When tricarbonyl(trimethylenemethane)ruthenium adsorbed on a full inhibitor layer of 3-hexyne (bound by hexyne → C6H9* + ½ H2; 3.2 per nm²) on Ru(0001) (clean surface) (1.57 nm² cell) is calculated with optB88-vdW//r2SCAN+rVV10 (remark: not checked against measurements), the molecular adsorption energy (negative if bound) is -0.52 eV. We ran optB88-vdW//r2SCAN+rVV10 on Mo(CO)6 adsorbed on W(110) (clean surface) (1.13 nm² cell) (remark: not checked against measurements; the adsorbed molecule has a nearly broken bond) and found that its molecular adsorption energy (negative if bound) is -4.43 eV. We ran ωB97M-V//r2SCAN+rVV10 on H2 adsorbed on methylated amorphous SiO2 (a model of SiOCH), with 2.8 Si-CH3 and 1.4 OH per nm², carrying the product of O-H* + Ru(PhEt)(Et-chd) → O-Ru(PhEt)(Et-chd·H)* (1.45 nm² cell) (remark: not checked against measurements; one patch of a glass that a learned potential made; the slab may have a lower form) and found that its molecular adsorption energy (negative if bound) is -0.06 eV. When ethanol adsorbed on amorphous Si3N4 with 4.3 NH2 and 4.3 NH per nm² (1.16 nm² cell) is calculated with r2SCAN+rVV10 (remark: not checked against measurements; one patch of a glass that a learned potential made; the slab has a lower form), the molecular adsorption energy (negative if bound) is -0.88 eV. When tetrakis(dimethylamido)hafnium adsorbed on a full inhibitor layer of butanethiol (bound by BuSH → C4H9S* + ½ H2; 5.6 per nm²) on bare TiN(100) slab (1.78 nm² cell) is calculated with rev-vdW-DF2//r2SCAN+rVV10 (remark: not checked against measurements; its electronic state is in doubt; the reference layer relaxed to a lower form), the molecular adsorption energy (negative if bound) is -0.48 eV. When PH3 adsorbed on Si(100)-(2×1), with one Cl on each dimer atom (1.18 nm² cell) is calculated with ωB97M-V//r2SCAN+rVV10 (remark: not checked against measurements), the molecular adsorption energy (negative if bound) is -0.16 eV. When N,N-dimethylaniline adsorbed on amorphous Al2O3 with 7.2 OH per nm² (1.11 nm² cell) is calculated with ωB97M-V//r2SCAN+rVV10 (remark: not checked against measurements; one patch of a glass that a learned potential made; the slab has a lower form), the molecular adsorption energy (negative if bound) is -1.58 eV. When bis(cyclopentadienyl)dimethylhafnium adsorbed on a full inhibitor layer of aniline (bound by aniline + OH* → C6H6N* + H2O; 4.2 per nm²), less one molecule per cell, on amorphous HfO2 with 6.7 OH per nm² (1.19 nm² cell) is calculated with HSE06-D3(BJ)//r2SCAN+rVV10 (remark: not checked against measurements; one patch of a glass that a learned potential made), the molecular adsorption energy (negative if bound) is -0.85 eV.